Task: estimate the r²SCAN+D4 result for P2BrCl7 (Cm).
Answer: magnetic moment 0.00 Bohr magnetons per atom

Q: What does r²SCAN give for the Lu-Pd-Al compound LuPd2Al3 (#191)?
A: The magnetic moment is 0.00 Bohr magnetons per atom.

Task: estimate the GGA-PBE result for the lead fluoride PbF2 (#190).
Answer: magnetic moment 0.00 Bohr magnetons per atom

Q: What does r²SCAN+rVV10 give for KMn4AsSe3 (I4mm)?
A: The magnetic moment is 0.00 Bohr magnetons per atom.

Task: estimate the r²SCAN+U result for RbScCrF6 (P4mm).
Answer: magnetic moment 0.00 Bohr magnetons per atom

Task: estimate the r²SCAN result for the rubidium silver chromium oxide RbAgCrO4 (#1).
Answer: magnetic moment 0.00 Bohr magnetons per atom

Task: estimate the r²SCAN+D4 result for the lanthanum actinium molybdenum nitride LaAcMo2N6 (#7).
Answer: magnetic moment 0.00 Bohr magnetons per atom

Task: estimate the r²SCAN result for CoSbSe (P2/m) (remark: the magnetic order is undecided).
Answer: magnetic moment 0.06 Bohr magnetons per atom